According to r2SCAN meta-GGA, Y3MgN (R-3c) has a NN Y–N separation of 2.44 Å and a NN Y–Mg separation of 3.30 Å.